Calculated properties

[r2SCAN+rVV10] amorphous (Zr₀.₅₁Si₀.₄₉)O₂ (remark: a learned potential made the glass; this method failed its lab check; its conductivities tend to be low): Allen–Feldman κ at 100 K = 0.406 W m⁻¹ K⁻¹, Allen–Feldman κ at 150 K = 0.558 W m⁻¹ K⁻¹, Allen–Feldman κ at 200 K = 0.665 W m⁻¹ K⁻¹, Allen–Feldman κ at 250 K = 0.742 W m⁻¹ K⁻¹, Allen–Feldman κ at 400 K = 0.877 W m⁻¹ K⁻¹, Allen–Feldman κ at 500 K = 0.924 W m⁻¹ K⁻¹
[r2SCAN+rVV10] amorphous Si-La-Al-O (cation ratio Si:La:Al = 67:19:14) (remark: a learned potential made the glass; this method failed its lab check; its conductivities tend to be low): Allen–Feldman κ at 100 K = 0.372 W m⁻¹ K⁻¹, Allen–Feldman κ at 150 K = 0.511 W m⁻¹ K⁻¹, Allen–Feldman κ at 200 K = 0.610 W m⁻¹ K⁻¹, Allen–Feldman κ at 250 K = 0.683 W m⁻¹ K⁻¹, Allen–Feldman κ at 400 K = 0.812 W m⁻¹ K⁻¹, Allen–Feldman κ at 500 K = 0.859 W m⁻¹ K⁻¹
[r2SCAN+rVV10] amorphous germanium-antimony-tellurium-selenium (28 at.% Ge, 19 at.% Sb, 26 at.% Te and 27 at.% Se) (remark: a learned potential made the glass; this method failed its lab check; its conductivities tend to be low): Allen–Feldman κ at 100 K = 0.150 W m⁻¹ K⁻¹, Allen–Feldman κ at 150 K = 0.157 W m⁻¹ K⁻¹, Allen–Feldman κ at 200 K = 0.160 W m⁻¹ K⁻¹, Allen–Feldman κ at 250 K = 0.161 W m⁻¹ K⁻¹, Allen–Feldman κ at 400 K = 0.163 W m⁻¹ K⁻¹, Allen–Feldman κ at 500 K = 0.163 W m⁻¹ K⁻¹
[r2SCAN+rVV10] amorphous Al53La38Zr9 oxide (remark: a learned potential made the glass; this method failed its lab check; its conductivities tend to be low): Allen–Feldman κ at 100 K = 0.399 W m⁻¹ K⁻¹, Allen–Feldman κ at 150 K = 0.566 W m⁻¹ K⁻¹, Allen–Feldman κ at 200 K = 0.686 W m⁻¹ K⁻¹, Allen–Feldman κ at 250 K = 0.773 W m⁻¹ K⁻¹, Allen–Feldman κ at 400 K = 0.912 W m⁻¹ K⁻¹, Allen–Feldman κ at 500 K = 0.955 W m⁻¹ K⁻¹
[r2SCAN+rVV10] amorphous Sn-Ge-Ga-O (cation ratio Sn:Ge:Ga = 71:15:14) (remark: a learned potential made the glass; this method failed its lab check; its conductivities tend to be low): Allen–Feldman κ at 100 K = 0.417 W m⁻¹ K⁻¹, Allen–Feldman κ at 150 K = 0.555 W m⁻¹ K⁻¹, Allen–Feldman κ at 200 K = 0.650 W m⁻¹ K⁻¹, Allen–Feldman κ at 250 K = 0.716 W m⁻¹ K⁻¹, Allen–Feldman κ at 400 K = 0.821 W m⁻¹ K⁻¹, Allen–Feldman κ at 500 K = 0.854 W m⁻¹ K⁻¹
[r2SCAN+rVV10] amorphous Hf-Ti-Y-O (cation ratio Hf:Ti:Y = 55:30:15) (remark: a learned potential made the glass; this method failed its lab check; its conductivities tend to be low): Allen–Feldman κ at 100 K = 0.406 W m⁻¹ K⁻¹, Allen–Feldman κ at 150 K = 0.574 W m⁻¹ K⁻¹, Allen–Feldman κ at 200 K = 0.703 W m⁻¹ K⁻¹, Allen–Feldman κ at 250 K = 0.797 W m⁻¹ K⁻¹, Allen–Feldman κ at 400 K = 0.951 W m⁻¹ K⁻¹, Allen–Feldman κ at 500 K = 0.999 W m⁻¹ K⁻¹
[r2SCAN+rVV10] amorphous C57Si24B13H6 at 2.002 g/cm³ (remark: a learned potential made the glass; this method failed its lab check; its conductivities tend to be low): Allen–Feldman κ at 600 K = 1.09 W m⁻¹ K⁻¹
[r2SCAN+rVV10] amorphous Hf-La-Si-O (cation ratio Hf:La:Si = 38:33:29) (remark: a learned potential made the glass; this method failed its lab check; its conductivities tend to be low): Allen–Feldman κ at 600 K = 0.739 W m⁻¹ K⁻¹